Computed values

Q: What does r2SCAN give for Ga_In at the In core of the 30° Shockley partial dislocation in InP (space group F-43m, No. 216) (Burgers vector 1/6⟨112⟩, line along ⟨110⟩, glide plane (111), core structure: glide set, with its core atoms paired along the line, one defect per 16.7 Å of line)?
A: The distance from Ga to its nearest atom (in the bulk, charge 0) is 2.40 Å, the Löwdin charge of Ga (in the bulk, charge 0) is 0.15 e and the relaxation volume (in the bulk, charge 0) is -12.1 Å³.